DFT results

The band of the antisymmetric C-H stretch of CH3 bonded to Si (2 modes per cell) at the reacting site after the step SiH3CH3(g) → SiH2CH3* + H* (at two bonded surface atoms (bare Si and bare Si)) on otherwise H-covered Si(110) (1.3 nm² cell) was studied in rev-vdW-DF2 (remark: the product may have lower forms), where its mean length of the bonds involved in the stretch equals 1.102 Å. The band of the Hf-O stretch of OH bonded to Hf (the lower in wavenumber of 2 such; one mode per cell) at the reacting site after the step Hf-O-H* + SiCl4 → Hf-O-SiCl3* + HCl (earlier: HfCl4 binds at O-H and loses Cl as HCl, then H2O replaces the grafted group's Cl with OH, releasing HCl (three times)) on hydroxylated (101) face of α-cristobalite SiO$_2$ with 4.9 OH nm⁻² present as single silanols (A$_{cell}$ = 1.6 nm²) was studied in r2SCAN+rVV10 (remark: the product may have lower forms), where its mean length of the bonds involved in the stretch equals 2.010 Å, its interatomic force constant along the bond axis, from the Cartesian Hessian equals 15.6 eV/Å² and its share of the assigned vibration in the band equals 74 %.